DFT results

GdScO3 in Pnma, (121) surface; r2SCAN+rVV10; VBM depth below vacuum: 6.3 eV
(102)-oriented tetragonal Zn<sub>4</sub>O<sub>3</sub>S surface in I-42m; r2SCAN+rVV10; VBM depth below vacuum: 6.2 eV
Tl2GeSe3 in P-1, (100) surface; r2SCAN+rVV10; VBM depth below vacuum: 5.0 eV
Cu4Al3Sb(SO4)8 in C2/m, (20-1) surface; r²SCAN; VBM depth below vacuum: 5.2 eV
AgFeV2O7 in P-1, (010) surface; r2SCAN+U; VBM depth below vacuum: 6.6 eV
(11-20)-oriented rhombohedral CdInAsS surface in R3m; r²SCAN; VBM depth below vacuum: 5.5 eV
(10-2)-oriented triclinic IrP<sub>3</sub>O<sub>9</sub> surface in P-1; r²SCAN; VBM depth below vacuum: 7.4 eV
(110)-oriented cubic Ag<sub>3</sub>SbO<sub>4</sub> surface in P-43n; r²SCAN; VBM depth below vacuum: 5.6 eV
YAlO3 in Pnma, (121) surface; PBEsol; VBM depth below vacuum: 6.4 eV
(010)-oriented orthorhombic ordered Mg<sub>0.5</sub>Zn<sub>0.5</sub>Se surface in Pmn2<sub>1</sub>; r2SCAN+rVV10; VBM depth below vacuum: 6.4 eV
(111)-oriented cubic Li<sub>13</sub>P<sub>4</sub>N<sub>10</sub>Br<sub>3</sub> surface in Fm-3m; r²SCAN; VBM depth below vacuum: 4.4 eV
(20-1)-oriented monoclinic Sr<sub>2</sub>Bi<sub>2</sub>O<sub>2</sub>S<sub>3</sub> surface in C2/m; r²SCAN; VBM depth below vacuum: 5.3 eV